When a (100)-oriented surface of CuAg2SbSe4 in I-42m (slab thickness = 8.6 Å) is calculated with HSE06, the calculated band gap Eg is 0.00 eV.

We ran HISS on Rh3Ta in R-3m and found that its calculated band gap Eg is 0.00 eV.

When CrTi2TaN4 in P2/m is calculated with PBEsol+DMFT, the calculated band gap Eg is 0.00 eV.

When a sheet of Nb2HfTe6 in C2/m (2 layers thick) is calculated with HSE06+D3(BJ), the calculated band gap Eg is 0.00 eV.

We ran HSEsol on Sn4SrBaO6 in Amm2 and found that its calculated band gap Eg is 1.14 eV.

When the (110) surface of K3NbO2S2 in Fmm2 (13.7 Å film) is calculated with r2SCAN, the calculated band gap Eg is 3.32 eV.

We ran MVS on a (110) film of MgLaYAl (about 8 Å thick, with Ce for the outermost La) and found that its calculated band gap Eg is 0.00 eV.

We ran HISS on the (10-11) surface of Li2ZrF6 in P-31m (12.6 Å film) and found that its calculated band gap Eg is 9.81 eV.

When Y6C3Br4Cl2 in P-1 is calculated with rev-vdW-DF2, the calculated band gap Eg is 0.85 eV.

When O3-MoLiO2 is calculated with HSE06, the calculated band gap Eg is 0.00 eV.

We ran r2SCAN on the (10-10) surface of MnCoGe in P63/mmc (3.5 Å film) and found that its calculated band gap Eg is 0.00 eV.

We ran GW (G₀W₀@r2SCAN) on a (100) film of Mg3Hf2TiN6 (about 13 Å thick (on the ordered crystal's own axes), with Zn for the outermost Mg) and found that its calculated band gap Eg is 2.18 eV.

When a (11-20)-oriented surface of 4H-Ag in P63/mmc (slab thickness = 7.2 Å) is calculated with HSE06, the calculated band gap Eg is 0.00 eV. When bulk Ag (Fm-3m) is measured, the band gap is 0 eV (a metal, no gap).

When a (100)-oriented surface of CuTiGeSi in P4/nmm (slab thickness = 5.4 Å) is calculated with PBEsol, the calculated band gap Eg is 0.00 eV.

We ran HSE06 on a (001)-oriented surface of Ti3SiC in Pnma (slab thickness = 5.9 Å) and found that its calculated band gap Eg is 0.00 eV.

We ran r2SCAN on Ni3Mg2P in P63/mmc and found that its calculated band gap Eg is 0.00 eV.